Computed values

CsRb (P4/mmm) (under biaxial strain of -1.2% in the (001) plane) was studied in DFT-PBE (remark: doubtful), where its volume equals 101.0 Å³ per atom.